Simulation summary

According to r2SCAN, V_O near the a-Al<sub>2</sub>O<sub>3</sub>/a-In<sub>3</sub>GaZn<sub>2</sub>O<sub>8</sub> interface (2.6 Å into the amorphous In3GaZn2O8 from interface 1, total charge 0, reaction: the O vacancy + H2 → 2 H on its cations) (remark: one path at one site in one model; the reactants have a lower arrangement; only H's modes are counted, with one too many at the saddle; not checked against measurements) has a ΔZPE of the forward barrier for H of -0.098 eV, a zero-point energy correction to the forward activation energy, with deuterium of -0.069 eV, a zero-point energy correction to the reverse barrier for hydrogen of -0.043 eV, a ZPE correction to the reverse activation energy (D) of -0.030 eV, a reaction ZPE change, products minus reactants, with ¹H of -0.055 eV and a ΔE<sub>ZPE</sub> (reaction, D) of -0.039 eV.
According to r2SCAN+rVV10, a gain peak (mostly the bend of CH bonded to two C) in the infrared difference spectrum (after less before, reacting groups only, field normal to the surface, 20 cm-1 line width) of the step O-H* + SiPh(OMe)3 → O-SiPh(OMe)2* + MeOH on Q³ α-cristobalite SiO<sub>2</sub>(101) surface (4.9 SiOH nm⁻²) (A<sub>cell</sub> = 1.6 nm²) (remark: such values missed their lab check in r2SCAN+rVV10; the product may have lower forms) has a ν̃_harm of 1459 cm^-1.
According to PBE0-D3(BJ)//ωB97X-D3(BJ), the IrHCl2 + Cl channel of gas-phase IrHCl3 dissociation (remark: not checked against measurements) has a BDE at 0 K of 2.46 eV.
At the r2SCAN+rVV10 level, wurtzite ZnO with 25% Cd on the cation sublattice ((0001) layer biaxially strained by +2%, one Zn<sub>36</sub>Cd<sub>12</sub>O<sub>48</sub> quasirandom cell, no configurational averaging) (remark: this method missed its lab check) shows an ε<sub>xx</sub>^∞ (x ⊥ c) of 5.06 and an ε∞ (E ∥ c) of 4.96.
According to r2SCAN+rVV10, EtOH adsorbed on 4H-SiC(0001), with one OH on each top Si atom (intact molecule, surface coverage 1.02 nm^-2) (remark: an idealized termination) has a net atoms-in-molecules (Bader) charge on the adsorbate of 0.03 e and a vacuum level shift upon adsorption of -0.15 eV.
At the PBEsol + defect scattering theory level, interstitial Fe in CoSi2 (Fm-3m) (remark: not checked against measurements) shows a dρ_0/dc (c → 0) of 8.52 μΩ cm per at.%.
According to detailed balance with unit sticking on optB88-vdW//rev-vdW-DF2, AlH<sub>3</sub>(N(CH<sub>3</sub>)<sub>3</sub>)* on Cu(111) (remark: the same calculation in rev-vdW-DF2 missed its lab check on binding energies) has a log₁₀ of the desorption rate coefficient in s⁻¹ at 200 °C of 1.4, a log₁₀ of the desorption rate coefficient in s⁻¹ at 300 °C of 4.1 and a log₁₀ of the desorption rate coefficient in s⁻¹ at 400 °C of 5.9.
According to r2SCAN+rVV10, a top Ga atom (originally bonded to 3 O) carrying 2 hfac (the surface has 2 H on its O atoms) on pristine β-Ga<sub>2</sub>O<sub>3</sub>(010) (A = 1.37 nm² per surface cell) (remark: a state may be metastable; crowded by its periodic images; the surface is metastable, as it has a lower form) has a q<sub>Bader</sub>(Ga) of 2.05 e, a total Bader charge on the ligands of -1.45 e, an outward movement of the Ga atom of 1.79 angstrom, a shortest bond distance from the Ga atom to the surface of 1.87 angstrom and a residual coordination number of the Ga atom to the surface of 2.